Computed values

a slab model of the monoclinic HfO2 (-111) surface (P21/c, free-standing, 5 cation layers) (2 O removed per 44 Å² of each surface, with 2 F added in place of each) was studied in r2SCAN+rVV10 (remark: not checked against measurements), where its mean bond length of O bound to 3 cations (at the surface) equals 2.08 Å, its mean Bader charge of O bound to 3 cations (at the surface) equals -1.29 e, its mean bond length of O bound to 4 cations (at the surface) equals 2.18 Å and its mean Bader charge of O bound to 4 cations (at the surface) equals -1.34 e.
a free-standing (111) slab of polar orthorhombic (Pca21) ZrO2 with 5 cation layers (polar c axis, coverage of 2 H2O per 46 Å² on each face) was studied in r2SCAN+rVV10 (remark: not checked against measurements; it may have no barrier to the lower form; only metastable), where its mean bond length of O bound to 3 cations (at the polarization's negative face) equals 2.13 Å, its mean Bader charge of O bound to 3 cations (at the polarization's negative face) equals -1.32 e, its mean bond length of O bound to 4 cations (at the polarization's negative face) equals 2.20 Å, its mean Bader charge of O bound to 4 cations (at the polarization's negative face) equals -1.36 e, its mean bond length of OH bound to 1 cation (at the polarization's negative face) equals 2.04 Å and its mean Bader charge of OH bound to 1 cation (at the polarization's negative face) equals -0.65 e.